vitreous WO$_3$, reaction W-O + H2O → W-OH + H-O of one molecule with one W-O bond, at one 2.06 Å bond picked for a low transition state, with the attacked W bonded to 6 O, and the leaving O to 2 W at an angle of 105° to the bond, before the molecule comes; r²SCAN+rVV10 (remark: a learned potential made the glass; its cells are open ones, with large voids); Bader effective charge of the W being attacked 3.00 e; partial charge (Bader) on the leaving O -1.02 e